First-principles data

Sr2La2CoRh in Amm2, 1 + 1 superlattice by optB86b-vdW => density of states within about 0.4 eV of the Fermi energy 1.023 states/eV per atom
BSe, nanosheet, bilayer, 180° twist, Se on top of Se by MS-B86bl => calculated band gap 2.86 eV
Pt2B in P4/mmm by r2SCAN-L => density of states within about 0.4 eV of the Fermi energy 0.288 states/eV per atom
CoPt2W in Cmcm by SevenNet-l3i5 (machine-learned potential) => isotropic shear modulus μ (Hill approximation) 50.28 GPa, Young's modulus E in the Hill approximation 141.3 GPa, highest Γ-point phonon frequency of the simulation cell 196.4 cm⁻¹, ν (Hill average) 0.405, isotropic aggregate V_P 4.150 km s⁻¹, transverse elastic wave velocity in the polycrystal 1.658 km s⁻¹
SmScAs2 in R-3m by PBEsol+SOC => calculated band gap 0.00 eV
CsBrCl2 in R-3m by r2SCAN => formation energy -1.31 eV atom⁻¹
In2O, nanosheet, bilayer, 0° twist, In atop O by rev-vdW-DF2 (remark: doubtful) => interlayer binding energy E_b of the two sheets 0.342 J m-2
SnPbBiSbO4Cl2 in Amm2, 1 + 1 superlattice by LDA => electron effective mass m* 0.34 mₑ
In2AlPBi2 in I-4m2 by LDA => calculated band gap 0.00 eV
GaIn3TeSeS2 in Pm, 1:1 superlattice by PBEsol+D3 => calculated band gap 0.74 eV
La4Se3S3 in P-1, 2:2 superlattice by HSE06 => onset energy of strong light absorption (abs. coeff. 10/μm) 2.931 eV, optical reflectivity at a wavelength of 589 nm 25.97 %, real refractive index (589 nm) 3.076, extinction coefficient κ (λ = 589 nm) 0.079, real refractive index (193 nm) 2.285, extinction coefficient κ (λ = 193 nm) 2.178
LaYOs4 in F-43m, 1 + 1 superlattice by PET-MAD-S 1.6 (machine-learned potential) => formation energy -0.15 eV atom⁻¹
CuAgSc2S4 in I-4, 1 + 1 superlattice by rVV10 => formation energy -1.26 eV atom⁻¹
WMoB2O8 in P-4, 1:1 superlattice by PBEsol+DMFT => maximum long-time d-shell magnetic moment in the paramagnetic phase 1.728 μ_B, largest unscreened (instantaneous) d-shell local moment 2.118 μ_B
SrH2S2, sheet, two layers, parallel, H over S by HSE06+D3 => E_vac − E_CBM 1.10 eV
PtSe2 in Pa-3 by WC (remark: doubtful: it includes the strain energy of another functional's geometry) => formation energy -0.20 eV atom⁻¹